We ran rev-vdW-DF2//r2SCAN+rVV10 on MoO2Cl2 adsorbed on a full inhibitor layer of isopropanol (bound by iPrOH + OH* → C3H7O* + H2O; 3.6 per nm²), less one molecule per cell, on amorphous Al2O3 with 7.2 OH per nm² (1.11 nm² cell) (remark: not checked against measurements; one patch of a glass that a learned potential made; the slab has a lower form) and found that its molecular adsorption energy (negative if bound) is -1.02 eV.

We ran transition-state theory on optB88-vdW//r2SCAN+rVV10 on the reaction MoCp2H2 → C10H11Mo* + H* (by C-H scission; MoCp2H2 = bis(cyclopentadienyl)dihydridomolybdenum) at a full inhibitor layer of bis(dimethylamino)dimethylsilane (bound by SiMe2(NMe2)2 → SiC6H17N2* + ½ H2; 2.0 per nm²) on Mo (110), bare (supercell area 1.54 nm², p_gas = 10 Pa) (remark: not checked against measurements; from a constrained structure, not a true saddle; the inhibitors move aside, over an unknown barrier; the top may be a constrained point on the way into the layer; with estimated vibrations) and found that its log10 of the net rate per site in s⁻¹ at 150 °C, ignoring competing reactions is -9.8, its log10 of the net rate per site in s⁻¹ at 250 °C, ignoring competing reactions is -8.1 and its log10 of the net rate per site in s⁻¹ at 350 °C, ignoring competing reactions is -6.9.

When an unsupported 8-cation-layer (101) slab cleaved from ferroelectric o-HfO₂ (Pca21) (polar axis: c, adsorbate: O as peroxide, atoms added per face per cell: 1, cell area: 36 Å²) is calculated with r2SCAN on r2SCAN+rVV10 geometries (remark: not checked against measurements), the ΔE_bulk of the parent phase relative to the m-phase (P21/c) is 61.7 meV per cation.

When the surface reaction CH₃N(C)CHCHN(CH₂)CH₂(a) → CH₂N(CH₂)CHCH(a) + CH₃NC(a) over Ni-terminated Ni₂Si(100) (δ phase, axes b < a < c) is calculated with optB88-vdW//rev-vdW-DF2 (remark: the same calculation in rev-vdW-DF2 missed its lab check), the activation barrier relative to the adsorbed reactant is 1.20 eV.